First-principles data

- bare Mo(110) surface, reaction nPrCOOH → C4H7O2* + H* (by C-H scission; nPrCOOH = butanoic acid), surface cell area 1.12 nm², p = 10 Pa: transition-state theory on optB88-vdW//r2SCAN+rVV10 (remark: r2SCAN+rVV10 missed its lab check on sticking probabilities; assumes that the H is carried off; with estimated vibrations) base-10 logarithm of the per-site net rate in s⁻¹ at 150 °C, assuming no competing reactions 4.4, base-10 logarithm of the per-site net rate in s⁻¹ at 250 °C, assuming no competing reactions 4.4, base-10 logarithm of the per-site net rate in s⁻¹ at 350 °C, assuming no competing reactions 4.4, base-10 logarithm of the per-site net rate in s⁻¹ at 450 °C, assuming no competing reactions 4.3
- amorphous Ta2O5 with 4.7×10¹⁴ OH/cm², acetic acid adsorbed, surface cell area 1.27 nm², p = 10 Pa: transition-state theory on r2SCAN+rVV10 (remark: not checked against measurements; one patch of a glass that a learned potential made; the slab has a lower form) log10 θeq of the intact molecule at 250 °C, neglecting reactions -0.1
- 16-formula-unit anatase TiO2 cell containing 1 Y_Ti and 1 Cl_O, most stable configuration found, stress-free, Pm symmetry: DD-PBE0 on r2SCAN+rVV10 geometries (remark: not checked against measurements) calculated Eg 3.65 eV
- the aqueous cleavage of the Si-N bond of Si(OH)3-N(SiH3)2 (a cluster model of silicon nitride) by water (helped by F⁻), 3 further explicit waters, etchant at 1 mol/L, direct path with no adduct: ωB97M-V/SMD//B3LYP-D4 (remark: this method missed its lab check) ΔGRC relative to isolated reactants (T = 25 °C) 5.2 kJ mol⁻¹, ΔG‡ relative to separated reactants (Si-O forming, Si-N breaking, H transfer, 25 °C) 95.7 kJ mol⁻¹, ΔG(separated reactants → product complex) at 25 °C -21.5 kJ mol⁻¹
- the gas-phase reaction AlCl2(OiPr) → AlHCl2 + Me2CO: ωB97M-V//PBE0-D3(BJ) (remark: not checked against measurements; the saddle lies below the separated products) one-step enthalpy of the transition state relative to the reactants at 298 K 117.5 kJ mol⁻¹, ΔG‡ (298 K, 1 bar), one step 119 kJ mol⁻¹, ΔG‡ (500 K, 1 bar), one step 119 kJ mol⁻¹, ΔG‡ (700 K, 1 bar), one step 119 kJ mol⁻¹
- Nb2CS2 (R-3m): DFT (r2SCAN) (remark: without dispersion, so weakly bound layers or chains may lie too far apart) a-axis length of the hexagonal cell 3.292 angstrom, lattice parameter c (hexagonal setting) 26.585 angstrom
- the gas-phase dissociation PCl2(NEt2)⁺ → PCl(NEt2) + Cl⁺: ωB97M-V//ωB97X-D3(BJ) (remark: not checked against measurements; the ion is at best metastable) dissociation energy (T = 0 K) 8.12 eV
- *SiBrCl2 → *SiBrCl + *Cl on C54-TiSi2(111) (Si-terminated): harmonic transition-state theory on optB88-vdW//rev-vdW-DF2 (remark: the same calculation in rev-vdW-DF2 missed its lab check on barriers) log10(k1/s⁻¹), forward step, T = 200 °C 10.5, log10(k1/s⁻¹), forward step, T = 300 °C 10.9, log10(k1/s⁻¹), forward step, T = 400 °C 11.1, lg(k_rev/s⁻¹) at 300 °C, site-normalised, unit coverages 11.7